DFT results

According to r²SCAN, a (11-20) slab of Pb3MgS4 (space group #166) (4.0 Å film) has a surface energy of 0.21 J/m².
At the SOGGA level, a (100) slab of GaIn4N5 (space group #44) (3.4 Å film) (remark: doubtful: it includes the strain energy of another functional's geometry) shows a surface energy of 1.24 J/m².
At the LDA level, a (001) slab of CoZr3Ge2 (space group #62) (10.4 Å film) (remark: doubtful: it includes the strain energy of another functional's geometry) shows a surface energy of 1.95 J/m².
At the r²SCAN level, the (100) surface of CoGe2 (space group C2/m) (10.8 Å film) shows a surface energy of 1.11 J/m².
According to GGA-PBEsol, a (010) slab of KAs2 (space group #12) (10.9 Å film) has a surface energy of 0.42 J/m².
At the MS-PBEl level, a (11-20) slab of Al4PtCo2Ru (space group #166) (4.1 Å film) (remark: doubtful: it includes the strain energy of another functional's geometry) shows a surface energy of 2.15 J/m².
At the GGA-PBEsol level, a (101) slab of PdNb (space group #123) (6.9 Å film) shows a surface energy of 2.23 J/m².
At the PET-MAD-S 1.6 (machine-learned potential) level, a (001) slab of IrSrSi (space group #198) (12.9 Å film) shows a surface energy of 1.27 J/m².
According to HSE, a (100) slab of Zn2CdMg2Se5 (space group #44) (8.2 Å film) has a surface energy of 0.38 J/m².
At the optPBE-vdW level, a (001) slab of Ga2NiCa (space group #63) (6.9 Å film) (remark: doubtful: it includes the strain energy of another functional's geometry) shows a surface energy of 1.13 J/m².
According to r²SCAN, a (110) slab of Sc5As4Se (space group #87) (18.1 Å film) has a surface energy of 1.22 J/m².
According to r2SCAN+D3(BJ)-ATM, the (11-20) surface of HgAlSCl (space group P3m1) (5.4 Å film) has a surface energy of 0.29 J/m².
According to r2SCAN+D3(BJ), a (100) slab of Sc2YN3 (space group #63) (11.4 Å film) has a surface energy of 1.89 J/m².
According to AM05, the (100) surface of TiAuAl (space group I4mm) (8.8 Å film) (remark: doubtful: it includes the strain energy of another functional's geometry) has a surface energy of 2.03 J/m².
According to r²SCAN, a (001) slab of SnCu4Au4 (space group #87) (8.7 Å film) (remark: doubtful: it includes the strain energy of another functional's geometry) has a surface energy of 0.91 J/m².
At the vdW-DF-cx level, a (100) slab of Al5AuPtLa (space group #44) (8.3 Å film) shows a surface energy of 1.49 J/m².
According to GGA-PBEsol, a (010) slab of Ga2Ir3La3 (space group #63) (11.8 Å film) has a surface energy of 0.98 J/m².
At the GGA-PBEsol level, the (001) surface of InAlSe2 (space group C2/c) (7.4 Å film) shows a surface energy of 0.53 J/m².
At the LDA level, a (001) slab of Cu5CoY6 (space group #71) (21.6 Å film) (remark: doubtful: it includes the strain energy of another functional's geometry) shows a surface energy of 1.24 J/m².
At the PET-MAD-S 1.6 (machine-learned potential) level, a (11-20) slab of Al3InP2Sb2 (space group #160) (4.2 Å film) shows a surface energy of 0.53 J/m².
At the r²SCAN level, a (010) slab of Al2In4Sr3 (space group #12) (9.7 Å film) shows a surface energy of 0.80 J/m².
At the HSE level, the (100) surface of Nb6NiCu (space group I4/mmm) (9.3 Å film) (remark: doubtful: it includes the strain energy of another functional's geometry) shows a surface energy of 2.25 J/m².
According to PET-OMat-S (machine-learned potential), the (110) surface of Y4Au3Zn (space group P4/mmm) (7.5 Å film) has a surface energy of 0.92 J/m².
According to r²SCAN, a (110) slab of Zn2OS (space group #122) (3.5 Å film) has a surface energy of 0.49 J/m².
According to optB88-vdW, a (0001) slab of Mo3Nb (space group #166) (3.7 Å film) (remark: doubtful: it includes the strain energy of another functional's geometry) has a surface energy of 2.98 J/m².
At the HSE level, a (110) slab of PtRh2 (space group #139) (9.5 Å film) (remark: doubtful: it includes the strain energy of another functional's geometry) shows a surface energy of 2.49 J/m².
According to WC, the (11-20) surface of Sn3Ge4C (space group P3m1) (8.1 Å film) (remark: doubtful: it includes the strain energy of another functional's geometry) has a surface energy of 0.65 J/m².
According to r2SCAN+SOC, a (110) slab of Au2PtMg3 (space group #123) (9.0 Å film) (remark: doubtful: it includes the strain energy of another functional's geometry) has a surface energy of 1.06 J/m².
At the LDA level, the (110) surface of Ti2W (space group I4/mmm) (13.5 Å film) (remark: doubtful: it includes the strain energy of another functional's geometry) shows a surface energy of 2.33 J/m².
At the MACE-MPA-0 (machine-learned potential) level, a (100) slab of Ag7Au3 (space group #12) (14.4 Å film) shows a surface energy of 0.85 J/m².
According to LDA, a (11-20) slab of AlAg6 (space group #148) (11.3 Å film) (remark: doubtful: it includes the strain energy of another functional's geometry) has a surface energy of 1.33 J/m².
According to HSE, a (010) slab of Al5ZnSc6 (space group #65) (14.2 Å film) (remark: doubtful: it includes the strain energy of another functional's geometry) has a surface energy of 1.38 J/m².